First-principles data

At the PBEsol at r2SCAN's lattice level, the complex formed by a substitutional Mg impurity at the Hf site and a substitutional N impurity at the O site in m-hafnia (net charge 0, oxygen site of coordination number 3, defect symmetry C1) shows a d(N–O) at the defect of 1.374 Å.

According to DFT (r2SCAN), the N interstitial in alpha-quartz silicon dioxide (space group P3₂21) (defect charge +1, C1 point symmetry) has a d(N–O) at the defect of 1.211 Å and a total spin moment m_spin of 0 Bohr magnetons.

According to RPBE at r2SCAN's lattice, interstitial N in bixbyite In2O3 (space group Ia-3) (charge +1, C1 symmetry) has a d(N–O) at the defect of 1.262 Å.

According to HSE06 at r2SCAN's lattice, a substitutional N impurity at the O site in α-aluminum oxide (space group R3̄c) (defect charge +2, C1 point symmetry) has a d(N–O) at the defect of 1.436 Å.

At the PBEsol at r2SCAN's lattice level, the N interstitial in beta-gallium(III) oxide (defect charge +2, C1 point symmetry) shows a defect bond length d_N-O (shortest) of 1.296 Å.